Calculations on Na2AgSb (space group Cmcm) with r2SCAN+rVV10 and r2SCAN yield a ν of the strongest IR band of 165 cm-1, an intensity of the strongest IR band of 127 km/mol, a sum of infrared (IR) band intensities of 548 km/mol and an ω_LO,max of 218 cm-1.
With r2SCAN, we obtain for SrCuScSe3 (space group Cmcm) a ν of the strongest IR band of 155 cm-1, an intensity of the strongest IR band of 700 km/mol, a sum of infrared (IR) band intensities of 2071 km/mol and an ω_LO,max of 270 cm-1.
With r2SCAN+U and HSE06, we obtain for BaTi₂P₄O₁₄ (space group No. 15) a ν of the strongest IR band of 1093 cm-1, an intensity of the strongest IR band of 3382 km/mol, a sum of infrared (IR) band intensities of 19033 km/mol and an ω_LO,max of 1241 cm-1.
Calculations on Bi₂Ba₂O₂Te₃ (space group No. 12) with r2SCAN+rVV10 and r2SCAN yield a ν of the strongest IR band of 468 cm-1, an intensity of the strongest IR band of 1917 km/mol, a sum of infrared (IR) band intensities of 5528 km/mol and an ω_LO,max of 532 cm-1.